Computed values

| formula | symmetry | case | theory | remark | result |
|---|---|---|---|---|---|
| Ag9Cu3Sn4 | Pm | - | SevenNet-0 (machine-learned potential) | - | formation enthalpy 0.01 eV per atom |
| Rh2RuAl4 | R3m | -1% biaxial strain in the (0001) plane | PBEsol | - | E_strained − E_unstrained 3.034 meV per atom; average in-plane stress (tensile positive) -3.426 GPa |
| PdAgSb4 | P4/mmm | - | r2SCAN | - | calculated energy band gap 0.00 eV |
| tellurium dioxide | C2/c | under +4.5% shear between [100] and [010] | HSE06+BSE | doubtful: the k-points may have missed a band edge, or a crossing of bands | E_B of the lowest-lying direct exciton 0.876 eV |
| TaW5Nb | Fmm2 | - | PBEsol | - | atomic volume 16.1 Å3/atom |
| Sr2MgO2I2 | C2/m | - | PBEsol | without LO-TO splitting | highest optical phonon frequency at Γ 639 1/cm |
| RhNi5Cu4 | P4/mmm | - | PBEsol | - | magnetization M 0.14 μB per atom |
| zinc-blende magnesium telluride | - | ε = -4.5% along [111], all other strain components zero | HSE06+BSE | - | median optical excitation energy 4.731 eV |
| MgTiAg4 | Cmmm | +0.75% uniaxial deformation along [100] | HSE12 | - | density of states within about 0.2 eV of the Fermi energy 0.290 states/eV per atom; E_strained − E_unstrained 0.508 meV per atom; uniaxial tensile stress (negative in compression) 1.276 GPa |
| Mo2Co5Rh | Amm2 | +3% biaxial strain in the (010) plane, other dimensions held | PET-OMat-S (machine-learned potential) | - | E_strained − E_unstrained 33.37 meV per atom; average in-plane stress (tensile positive) 13.76 GPa |
| Sc2Pd2Pb | P4/mbm | (110) plane strained biaxially by +3% | r2SCAN | - | density of states within about 0.2 eV of the Fermi energy 0.559 states/eV per atom; average in-plane stress (tensile positive) 3.712 GPa |
| La2Pt4GaAl3 | P-4m2 | - | r2SCAN | - | atomic volume 19.5 Å3/atom |
| C22H10Cl4N2 | P-1 | external pressure of 3 GPa | r2SCAN+rVV10 | doubtful | hole effective mass (harmonic mean over directions) 1.447 m_0 |
| Li6PO5F | F-43m | - | PBEsol | - | formation enthalpy -2.32 eV per atom |
| Ba2Ca4TiO8 | I4/mmm | - | PBEsol | - | formation enthalpy -2.88 eV per atom |
| LiLuNiPb | F-43m | (001) plane strained biaxially by +1% | HSE06 | - | ρ_calc 10.57 g/cm^3; average nearest-neighbor distance 2.838 angstrom; minimum first-shell distance around Li 2.838 angstrom; largest Li–ligand distance in the first coordination shell 2.838 angstrom; lattice strain Δd/d_0 of the (001) planes -0.746 % |